DFT-r2SCAN gives Hf2NbSiC4 (Pmc21) a density of states within about 0.4 eV of the Fermi level of 0.323 states/eV per atom.
r2SCAN+rVV10 predicts that RuNiGe4 (Fmmm) has a density of states within about 0.4 eV of the Fermi level of 0.393 states/eV per atom.
DFT-PBEsol gives a neutral Ta-site vacancy in a sheet of MoS5SeTa2 (36-atom cell) a density of states within about 0.4 eV of the Fermi level of 0.565 states/eV per atom, a spin polarisation near the Fermi level of -1.45 %, a net spin moment of the cell of 1.772 μB and a largest spin moment on one atom of 0.251 μB.
HISS predicts that a Br atom occupying a B lattice site in tetragonal BCr2 (1 in 8) has a density of states within about 0.4 eV of the Fermi level of 0.375 states/eV per atom.
DFT-PBEsol gives a C atom occupying an O lattice site in OPdTi2Zr (I4/mcm) (1 in 6) a density of states within about 0.4 eV of the Fermi level of 0.810 states/eV per atom.
LDA (VWN) predicts that Hf2NTi2 (Cmmm) has a density of states within about 0.4 eV of the Fermi level of 0.938 states/eV per atom.
WC predicts that a neutral N-site vacancy (5-fold site) in Hf6N8Sc (Fm-3m) (60-atom cell) has a density of states within about 0.4 eV of the Fermi level of 0.185 states/eV per atom.
DFT-r2SCAN gives a neutral Ni-on-Mo antisite (next to 6 Mo, 4 Ni and 2 W) in W3Mo3Ni2 (P4mm) (32-atom cell) a density of states within about 0.4 eV of the Fermi level of 0.815 states/eV per atom.
OFR2 predicts that Ag substituting for Au (site 2 of 2) in Sc5ZrAu4 (P4/mmm) (1 in 16) has a density of states within about 0.4 eV of the Fermi level of 0.899 states/eV per atom.
DFT-HSE06 predicts that a Ba atom occupying a Ti lattice site in CaO4Ti2 (Cmcm) (1 in 12) has a density of states within about 0.4 eV of the Fermi level of 0.043 states/eV per atom.
DFT-HSE06 predicts that Co substituting for Ni in NiCuSn6 (R-3) (1 in 4) has a density of states within about 0.4 eV of the Fermi level of 0.378 states/eV per atom.
DFT-PBEsol predicts that rutile-type O2Ru has a density of states within about 0.4 eV of the Fermi level of 0.696 states/eV per atom.